DFT results

formula; space group; case; theory; remark; electron spin dipole-dipole part of the fine-structure parameter D [MHz]; absolute value of the rhombic ZFS parameter E (spin-spin part) [MHz]
C; Fd-3m; Y on C's site, charge +2, spin 3/2, about C3v symmetry; r²SCAN on HSE06 geometries; "such values missed their lab check; the ground state is unsure; not corrected for spin contamination"; 1835; 0.00
4H-SiC; -; Cd at the Si position (Cd_Si), 4H polytype, charge state 0, S = 1, hexagonal Si site, approximately Cs symmetry; PBEsol on HSE06 geometries; "such values missed their lab check; not corrected for spin contamination; values under 150 MHz may be the supercell's"; 1428; 95
GaP; -; complex of a Ga monovacancy and O at the P position (V_Ga–O_P), net charge 0, S = 1 spin state, roughly trigonal (C_3v); DD-PBE0 on HSE06 geometries; "such values missed their lab check; not corrected for spin contamination"; 764; 0.00
MgO; -; complex of N at the O position and N at the O position (N_O–N_O), q = +2, S = 1, near-D2h (mmm) point group; HSE; "such values missed their lab check; not corrected for spin contamination; values under 150 MHz may be the supercell's"; 23996; 42